Computed values

Compound & Case & Theory & Median heat-carrier speed in the least thermally conductive direction [km/s] & Median lifetime of phonons carrying heat along the worst-conducting direction [ps] \\
\hline
BAM (aluminum magnesium boride) & at 300 K & DFT (r2SCAN) & 3.9 & 4.4 \\